Computed values

Q: What does DD-PBE0 on HSE06 geometries give for Ti on Hf's site in HfO2 (Pca21) (charge -1, spin 1/2, about C1 symmetry, nucleus: Ti with 7 O at 2.03 to 2.39 Å, part of the defect and with the most spin) (remark: not checked against measurements; the electron may be partly the host's own)?
A: The nuclear quadrupole coupling constant C_Q of ⁴⁷Ti is 58.2 MHz.